Calculated properties

At the LAK on r2SCAN geometries level, an In atom (bonded to 6 O at 2.14 to 2.28 Å) in amorphous In-Ga-Zn-O (In:Ga:Zn = 2:1:1) (no defects, quench #5) (remark: such values missed their lab check, which had only other elements; a learned potential made the glass) shows a quadrupole coupling C_Q of ¹¹⁵In of 140 MHz.
According to CCSD(T)//PBE0-D3(BJ), the gas-phase reaction cyclo[CH(SiI3)CHCHCHCH] → Cp + SiI3 (remark: not checked against measurements) has a reaction enthalpy at 298 K of 290.9 kJ/mol.
According to PBE0-D3(BJ)//ωB97X-D3(BJ), the gas-phase dissociative electron attachment e⁻ + Zr(OiPr)2 → Zr(OiPr)⁻ + OiPr (remark: not checked against measurements; a ground state's spin is unsure) has a thermochemical threshold energy at 0 K of 4.45 eV.
At the DD-PBE0 on r2SCAN geometries level, H-free amorphous silicon oxycarbide (9% C) with one extra Ru atom (charge state q = +2, electron chemical potential at midgap, average over the cells' most stable sites) (remark: not checked against measurements; the glass is a bond-switching model; this method may prefer other sites) shows a solution energy (against a free Ru atom) of 0.25 eV.
According to rev-vdW-DF2//r2SCAN+rVV10, the reaction O-[C4H12NSi]* + MoO2Cl2 → O-MoOCl2(O[C4H12NSi])* at a full inhibitor layer of bis(dimethylamino)dimethylsilane (bound by SiMe2(NMe2)2 + H* → SiC4H12N* + C2H7N; 0.7 per nm²) on methylated amorphous SiO2 with 2.8 Si-CH3/nm² and 1.4 OH/nm² (model of SiOCH) (in-plane cell area 1.45 nm²) (remark: not checked against measurements; from a constrained structure, not a true saddle; one patch of a glass that a learned potential made; the slab may have a lower form) has a transition-state energy (relative to the separated reactants) of 1.36 eV and an activation barrier (from the adsorbed state) of 1.79 eV.
At the LAK on r2SCAN geometries level, a Zn atom (bonded to 4 O at 1.94 to 2.00 Å) in amorphous Ga-Zn oxide (Ga:Zn = 1:2) (defect-free, quenched sample 1) (remark: such values missed their lab check; a learned potential made the glass) shows a quadrupole coupling C_Q of ⁶⁷Zn of 16.7 MHz.
At the DD-PBE0 level, an O vacancy in amorphous In-Ga-Zn oxide (In:Ga:Zn = 5:1:3) (mean over sites, Fermi level at the conduction band minimum, against ½O2) (remark: a learned potential made the glass; not checked against measurements; some of its traps are shallow in r2SCAN, and may ionise in a larger cell) shows a formation energy (charge 0) of 3.44 eV.
According to PBEsol + dilute-defect thermodynamics, orthorhombic Al2Ti [Cmmm] (Ti content 0.2 at.% above stoichiometry, b axis longer than a) (remark: the same calculation in r2SCAN missed its lab check on diffusion in compounds; a lower path may exist) has an effective activation energy at 300 °C of diffusion by the divacancy, formation plus migration (along a) of 4.88 eV and an effective activation energy at 300 °C of diffusion by the Ti interstitial, formation plus migration (along a) of 4.61 eV.
According to DFT (PBEsol), the asymmetric 48° grain boundary (0 -1 0)/(3 -2 0) in δ-Ni2Si (remark: not checked against measurements; may depend on the cell's size) has a grain boundary energy of 0.94 J/m².
At the harmonic transition-state theory on r2SCAN+rVV10//rev-vdW-DF2 level, the reaction SiBr2Cl2* → SiBr2Cl* + Cl* on Si-terminated hexagonal MoSi2(10-11) (remark: the same calculation in rev-vdW-DF2 missed its lab check on barriers) shows a log10 of the forward rate constant in s⁻¹ (200 °C) of 3.2, a log10 of the forward rate constant in s⁻¹ (300 °C) of 4.8, a log10 of the forward rate constant in s⁻¹ (400 °C) of 5.9 and a log10 of the reaction probability per collision from the gas (300 °C) of -8.1.
At the HSE06 on r2SCAN geometries level, an O atom (bonded to 2 In and 1 Ga; 3.45 Å from the defect) at an O vacancy holding one H (charge +1; as H on metal; the missing O was bonded to 2 In and 1 Ga; nearest metals Ga at 2.0 Å, In at 2.1 Å, In at 2.7 Å, Ga at 3.0 Å and Zn at 3.3 Å) in low-density amorphous structure of InGaZnO4 at 5.53 grams per cubic centimetre (remark: such values missed their lab check; a learned potential made the glass) shows a quadrupole coupling C_Q of ¹⁷O of 5.39 MHz.
At the r2SCAN+rVV10 level, La- and Ta-codoped o-Hf0.5Zr0.5O2 (Pca2₁), La at 3.12% and Ta at 3.12% of the cation sublattice (no applied stress, one SQS realization with cell contents Hf15Zr15LaTaO64) shows a mean Born effective charge of La of 4.34 e, a mean Born effective charge of Hf of 5.26 e, a mean Born effective charge of Zr of 5.33 e, a mean Born effective charge of Ta of 6.23 e and a mean Born effective charge of O of -2.65 e.
According to DD-PBE0 on HSE06 geometries, a C_O-N_O pair in monoclinic HfO2 (charge +2, spin 1/2, on the O site with 3 Hf at a mean 2.08 Å and the O site with 3 Hf at a mean 2.08 Å, about C1 symmetry, nucleus: Hf with 6 O at 2.03 to 2.25 Å and 1 C at 2.38 Å, 2.38 Å from the atom with the most spin) has a net spin on the atom (in its Voronoi cell) of 0.047 electrons.
At the r2SCAN+rVV10 level, HNMe2 adsorbed on bare TiN(100) (adsorbed without dissociation, 0.86/nm²) shows a net Bader charge on the adsorbate of 0.00 e and a work function change on adsorption of -0.56 eV.
At the optB88-vdW//rev-vdW-DF2 level, the reaction Ru(CH2CHCHCH2)(PhEt)* → Ru(CH2CHCHCH)(PhEt)* + H* on Ru(10-11) (PhEt: ethylbenzene) (remark: the same calculation in rev-vdW-DF2 missed its lab check; the barrier may be far too high, as the path may not begin at the reactant's lowest pose) shows an activation barrier from the adsorbed reactant of 0.88 eV and an energy of the transition state relative to the gas-phase reactant of -3.97 eV.
At the RPBE//r2SCAN+rVV10 level, initially bare Si0.5Ge0.5(100), with buckled dimers (p(2×2)), after adsorbing 3.3 Br per nm² (1.23 nm² cell) (remark: one random arrangement of the alloy; r2SCAN+rVV10 missed its lab check on level shifts) shows a shift of the vacuum level from the unmodified surface (against the potential deep in the slab) of 0.55 eV.
According to r2SCAN+rVV10, Er-doped polar orthorhombic Hf0.5Zr0.5O2 (Pca2₁) with Er on 6.25% of cation sites and charge-compensating vacancies on 1.56% of O sites ((001) layer biaxially strained by -2%, one Hf15Zr15Er2O63 quasirandom cell, no configurational averaging) has a density of 8.489 g/cm³ and an effective polar phonon frequency of 320 cm-1.
At the ωB97M-V without VV10//ωB97X-D3(BJ) level, gaseous LiF (name: lithium fluoride) shows a dipole moment of 6.26 D.
According to DFT (r2SCAN), a Ga atom (bonded to 4 O; 3.23 Å from the defect) at an O vacancy holding one H (charge +1; as H on metal; the missing O was bonded to 3 Ga; nearest metals Ga at 1.8 Å, Ga at 2.2 Å, Ga at 2.3 Å, Ga at 2.8 Å and Ga at 3.4 Å) in non-crystalline In-Ga oxide of metal composition In:Ga = 1:5 (remark: such values missed their lab check; a learned potential made the glass) has a quadrupole coupling C_Q of ⁷¹Ga of 18.9 MHz and a field-gradient asymmetry η of 0.67.
According to hybrid DFT (HSE06), interstitial O near the interface of amorphous HfO2 on amorphous InGaZnO4 (0.5 Å into the amorphous HfO2 from interface 1, bonded to 1 Hf + 1 O + 1 Zn at charge 0, bonded to 1 Hf + 1 In + 1 Zn at charge -2) (remark: one site in one model; one charge is only metastable; its depth differs with its charge; this method missed its lab check; includes rebonding) has a mass-weighted displacement ΔQ between the charge states (0/-1) of 14.9 amu^½ Å.
At the ωB97X-D3(BJ) level, gaseous SiFI2⁻ (singlet, anion of: fluorodiiodosilyl radical) shows a Si-F distance of 1.648 Å, a Si-I distance (center to ligand) of 2.611 Å, a F-Si-I angle of 97 degrees and a I-Si-I angle of 97 degrees.
According to r2SCAN+rVV10//rev-vdW-DF2, the elementary step MoNF* + H* → MoN* + HF* on β-Mo2N(001) with mixed Mo/N termination (remark: this method puts whole depositions too far uphill) has a reaction energy (each species adsorbed separately) of 2.27 eV.
At the r2SCAN-D4//ωB97X-D3(BJ) level, the gas-phase DEA pathway of SiF(NCO) with SiF⁻ as the ionic fragment and NCO as the neutral fragment (remark: not checked against measurements) shows a thermochemical threshold energy at 0 K of 3.80 eV.
According to r2SCAN ΔSCF, an O atom (neighbours Ga at 1.79 Å (which has 4 O), Zn at 1.93 Å (4 O), Zn at 1.99 Å (4 O); 3.57 Å from the defect) at an O vacancy holding one H (charge +1; as H on metal; the missing O was bonded to 1 In, 2 Ga and 1 Zn; nearest metals Ga at 1.8 Å, Zn at 1.9 Å, In at 2.6 Å, Ga at 2.9 Å and Ga at 3.3 Å) in amorphous In-Ga-Zn-O (In:Ga:Zn = 1:3:6) (remark: not checked against measurements; a learned potential made the glass; includes a lasting rearrangement of the glass; without the cell's charged background, about 0.2 eV higher per unit of positive charge) has a core-level O 1s binding-energy shift (relative to its element's mean in the defect-free film) of -0.54 eV.